DFT results

Within MACE-MPA-0 (machine-learned potential), Au5YAs in P4/mmm is found to have a volume per atom of 20.6 Å³ per atom.
Within HSE06 hybrid DFT, BaRh2GaAs in I4mm is found to have a volume per atom of 21.1 Å³ per atom.